intermetallic BaCu2In (11-20) [R-3m, rhombohedral], 9.0 Å thick / PET-OMat-S (machine-learned potential) / surface formation energy: 0.65 J m⁻²
Ti2In2N [R-3m], (11-20) surface, 10.9 Å film / DFT-HSE06 (remark: doubtful: it includes the strain energy of another functional's geometry) / surface formation energy: 1.25 J m⁻²
MgCd3SeTe3 [P3m1], (11-20) surface, 6.8 Å film / DFT-PBEsol / surface formation energy: 0.28 J m⁻²
LaCoGe2 [Cmcm], (001) surface, 6.3 Å film / DFT-HSE06 (remark: doubtful: it includes the strain energy of another functional's geometry) / surface formation energy: 1.28 J m⁻²
strontium calcium silicide SrCaSi [F-43m, cubic], (110)-oriented surface, 5.2 Å thick / DFT-HSE06 / surface formation energy: 0.59 J m⁻²
cesium sodium manganese hydride Cs2NaMnH6 [P-3m1, trigonal], (11-20)-oriented surface, 12.4 Å thick / DFT-r2SCAN / surface formation energy: 0.25 J m⁻²
ordered MgS0.5Se0.5 (010) [Pmmn, orthorhombic], 5.3 Å thick / DFT-PBEsol / surface formation energy: 0.39 J m⁻²
lithium cadmium antimonide Li2CdSb [Fm-3m, cubic], (110)-oriented surface, 9.5 Å thick / DFT-PBEsol / surface formation energy: 0.52 J m⁻²